With r2SCAN+rVV10, we obtain for InAlN2 (P1) a G-modulus of 86 GPa and a Young modulus of 221 GPa.

Calculations on Sc2Pt2SnTe (P-4m2) with r2SCAN+rVV10 yield a G-modulus of 55 GPa and a Young modulus of 143 GPa.

With r2SCAN, we obtain for OsAsP (Pmn21) a G-modulus of 150 GPa and a Young modulus of 360 GPa.

With r2SCAN, we obtain for Ca2Cd2ZrSi3O12 (I41/acd) a G-modulus of 56 GPa and a Young modulus of 150 GPa.

Calculations on Sr3TaAs3O (Pnma) with r2SCAN+rVV10 yield a G-modulus of 24 GPa and a Young modulus of 61 GPa.

Calculations on LiTi2N3 (Fddd) with r2SCAN yield a G-modulus of 154 GPa and a Young modulus of 366 GPa.

With r2SCAN, we obtain for CsGdF4 (P21/m) a G-modulus of 13 GPa and a Young modulus of 34 GPa.

Calculations on Ba6CaNi2W3O18 (P-3m1) with r2SCAN yield a G-modulus of 73 GPa and a Young modulus of 185 GPa.

With r2SCAN, we obtain for Li2Ca2ZnGeAs4 (C2/m) a G-modulus of 37 GPa and a Young modulus of 90 GPa.

With r2SCAN, we obtain for WO2 (I4/m) a G-modulus of 66 GPa and a Young modulus of 174 GPa.

Calculations on ScNbFeAl3 (R3m) with r2SCAN yield a G-modulus of 86 GPa and a Young modulus of 209 GPa.

With r2SCAN, we obtain for Ni8O7 (P-3m1) a G-modulus of 96 GPa and a Young modulus of 248 GPa.

Calculations on Be2NiAl2GeO8 (Pmc21) with r2SCAN+U yield a G-modulus of 137 GPa and a Young modulus of 341 GPa.

With r2SCAN+rVV10, we obtain for Zn2SbN3 (C2/m) a G-modulus of 74 GPa and a Young modulus of 195 GPa.

Calculations on PtHf7V8W4O48 (P1) with r2SCAN yield a G-modulus of 31 GPa and a Young modulus of 74 GPa.

Calculations on Ga2O3 (Ia-3) with r2SCAN yield a G-modulus of 95 GPa and a Young modulus of 249 GPa. Measurements on Ga2O3 (β, C2/m) find a shear modulus of 88 GPa (298 K, Voigt average of measured single-crystal stiffnesses) and a Young's modulus of 261 GPa (single crystal, thin suspended crystal, nanomechanical resonator).

Calculations on BaCa4Pt2In (C2/m) with r2SCAN yield a G-modulus of 17 GPa and a Young modulus of 44 GPa.

With r2SCAN, we obtain for BaGaThTaN3 (Cmcm) a G-modulus of 63 GPa and a Young modulus of 161 GPa.

With r2SCAN, we obtain for CaGeB2O6 (C2/c) a G-modulus of 136 GPa and a Young modulus of 335 GPa.

With r2SCAN, we obtain for HoAuO2 (P63/mmc) a G-modulus of 28 GPa and a Young modulus of 79 GPa.

Calculations on GeI2 (Fddd) with r2SCAN+rVV10 yield a G-modulus of 12 GPa and a Young modulus of 29 GPa.

With r2SCAN, we obtain for Ta2Nb2BiSe (Pmma) a G-modulus of 25 GPa and a Young modulus of 66 GPa.

Calculations on Pd3Pb3Bi4 (R-3) with r2SCAN+rVV10 yield a G-modulus of 12 GPa and a Young modulus of 34 GPa.

Calculations on Ru7RhPt2 (R3m) with r2SCAN yield a G-modulus of 142 GPa and a Young modulus of 371 GPa.

With r2SCAN+rVV10, we obtain for Na2C2O4 (P21/c) a G-modulus of 20 GPa and a Young modulus of 53 GPa.

With r2SCAN, we obtain for AlCr2O5 (Cmcm) a G-modulus of 87 GPa and a Young modulus of 228 GPa.

With r2SCAN+rVV10, we obtain for Ag2Hg2TiF18 (P-3) a G-modulus of 5 GPa and a Young modulus of 15 GPa.

With r2SCAN, we obtain for LiBiO3 (Pnna) a G-modulus of 46 GPa and a Young modulus of 117 GPa.

With r2SCAN, we obtain for KSc3O4 (R-3m) a G-modulus of 84 GPa and a Young modulus of 210 GPa.

With r2SCAN, we obtain for ThPt3Be2 (P6/mmm) a G-modulus of 89 GPa and a Young modulus of 231 GPa.

Calculations on CuW2N3 (P-6m2) with r2SCAN yield a G-modulus of 112 GPa and a Young modulus of 298 GPa.

Calculations on Ba8Ta7O24 (P-3m1) with r2SCAN yield a G-modulus of 77 GPa and a Young modulus of 197 GPa.